At the r²SCAN ΔSCF on r²SCAN+rVV10 geometries level, a surface Zn atom (bonded to 4 O; 1.9 Å below the adsorbate-free surface's top heavy atom) beside reacted SiCl4 (split into Cl3Si (on O) and Cl (on Ga)) on am-InGaZnO4 with a surface OH concentration of 6.9 per nm² (coverage 0.86 per nm²) (remark: its lab check passed, but had no case like this; one small patch, and a learned potential made the glass; the surface is metastable, as it has a lower form; its calibration, in a metal, may not carry over; other products may be lower) shows a Zn 2p3/2 BE (vs. E_vac of the adsorbate-free surface, one-point calibration to experiment) of 1026.14 eV.
According to r²SCAN ΔSCF on r²SCAN+rVV10 geometries, a surface Zn atom (bonded to 4 O; 1.2 Å below the adsorbate-free surface's top heavy atom; one of 3 alike) beside the adsorbed product of the step O-H* + InMe3 → O-InMe2* + CH4 on hydroxylated wurtzite ZnO(0001), with 5.6 bridging OH per nm² (coverage 0.92 per nm²) (remark: its lab check passed, but had no case like this; the slab has an unscreened polarization field; the slab's own field lowers the top's lines by roughly 0.2 eV against the substrate's; its calibration, in a metal, may not carry over; the product may have lower forms) has a Zn 2p3/2 BE (vs. E_vac of the adsorbate-free surface, one-point calibration to experiment) of 1024.66 eV.